Simulation summary

crystal  symmetry  case  method  remark  result
pristine AlN (10$\bar{1}$0) facet  -  Cl atom (bonded to Hf, and to Al of the surface; one of 4 alike) of intact adsorbed HfCl4, coverage 1.08 × 10¹⁴ cm⁻²  PBEsol ΔSCF on r2SCAN+rVV10 geometries  its lab check passed, but had no case like this  core-level Cl 2p3/2 binding energy (from the vacuum level of the adsorbate-free surface, calibrated to one measured line) 204.47 eV
fluorite-type cobalt disilicide  Fm$\bar{3}$m  Si-site Al  RPBE  not checked against measurements  isotropic principal value of the elastic dipole (positive if it expands the crystal) 3.6 eV
single gas-phase pair of neutral Ne and P atoms  -  b = 0 trajectory on the lowest electronic state found, as a function of relative translational energy  scalar-relativistic MP2  not checked against measurements  distance of closest approach (at 1 eV) 2.165 Å; distance of closest approach (at 3 eV) 1.799 Å; distance of closest approach (at 10 eV) 1.293 Å; distance of closest approach (at 30 eV) 1.016 Å; distance of closest approach (at 100 eV) 0.774 Å; distance of closest approach (at 300 eV) 0.572 Å
hexagonal molybdenum disilicide  -  Cr at an interstitial site  r2SCAN with HSE06 band edges  an unsure finite-size correction; a lower state may be missing; less sure for a partly filled d or f shell; a charge may not be stable; this method missed its lab check  transition level above valence band (-1/-2) 0.31 eV; transition level below conduction band (-1/-2) 0.22 eV
(101) facet of SiO$_{2}$ (α-cristobalite) terminated by NH$_{2}$ at an areal density of 4.9 nm⁻²  -  band of the rock of NH2 bonded to Hf and Si (2 modes per cell) at the reacting site after the step N-H* + Hf(NEtMe)4 → N-Hf(NEtMe)3* + HNEtMe, computational cell 1.6 nm² in area  r2SCAN+rVV10  not checked against measurements; one of several forms of this termination; the product may have lower forms; less sure, as it couples to atoms that were held  infrared intensity (per cell, field normal to the surface) 2.8 km/mol
Co_4 cluster on monolayer MoSe$_{2}$  -  no chemical reaction with the support  r2SCAN+rVV10  this method missed its lab check; rests on an intact structure that is metastable against reacting with the surface  energy of the heaped or upright form less the flat-lying form -0.70 eV
gaseous Ru(OH)4⁺  -  doublet, cation of: tetrahydroxoruthenium  ωB97X-D3(BJ)  -  zero-point energy 1.562 eV
HfAl$_{2}$O$_{5}$ glass  -  one H2O molecule, at the transition state in the bottleneck of one simulation cell, centered 1.72 Å from the nearest atom of the unperturbed glass, shortest contact H···O 1.45 Å  r2SCAN+rVV10  a learned potential made the glass; bonds of the glass change; for the intact gas, which may also react with the glass; the gas reacts beyond the saddle  Bader charge of the molecule -0.08 e; longest bond length in the molecule 1.035 Å; largest displacement of an atom of the glass 0.74 Å; strain energy of the glass 1.72 eV
amorphous InGaZnO$_{4}$ quenched at 270 K/ps  -  O atom (bonded to 1 In and 2 Ga; 3.10 Å from the defect) at an O vacancy (charge +2; the missing O was bonded to 1 In and 2 Ga; nearest metals Ga at 1.6 Å, Ga at 2.1 Å, In at 2.3 Å, In at 3.3 Å and Zn at 3.6 Å)  LAK on r2SCAN geometries  such values missed their lab check; a learned potential made the glass; includes a lasting rearrangement of the glass  quadrupole coupling C_Q of ¹⁷O 5.19 MHz
the gas-phase oxidative addition Ir(acac)(cod) + Si2H6 → Ir(SiH3)2(acac)(cod)  -  acac: acetylacetonate, cod: 1,5-cyclooctadiene  transition-state theory with Eckart tunneling on ωB97M-V//ωB97X-D3(BJ)  this method missed its lab check on rates; may be far slower at low pressure  log10 of the reaction probability per collision (100 °C, high-pressure limit) -11.7; log10 of the reaction probability per collision (200 °C, high-pressure limit) -10.5; log10 of the reaction probability per collision (300 °C, high-pressure limit) -9.7; log10 of the reaction probability per collision (400 °C, high-pressure limit) -9.2
a-InGaZnO (In:Ga:Zn = 1:3:6)  -  O atom (bonded to 1 In, 1 Ga and 2 Zn; 2.48 Å from the defect) at interstitial H (charge -1; as H on metal; nearest metals Ga at 1.6 Å, Zn at 1.9 Å, Ga at 2.5 Å, Zn at 3.2 Å and Zn at 3.5 Å)  DFT-r2SCAN  not checked against measurements; a learned potential made the glass; usually not the lowest form at this charge; without the cell's charged background, about 0.2 eV higher per unit of positive charge; with the core hole its sign may differ  initial-state O 1s binding-energy shift (relative to its element's mean in the defect-free film) -0.03 eV; initial-state O 1s binding-energy shift (relative to the same atom without the defect) -0.24 eV
dissociative electron attachment to gas-phase WO(NH$_{2}$) producing WO⁻ and NH$_{2}$  -  -  CCSD(T)//ωB97X-D3(BJ)  not checked against measurements  thermochemical threshold energy at 0 K 2.83 eV